Calculated properties

Within HLE16, Mn2Rb3Br7(001) (space group #139) (13.6-Å-thick slab) (remark: not the ground state) is found to have an electron affinity (EA) of 3.8 eV.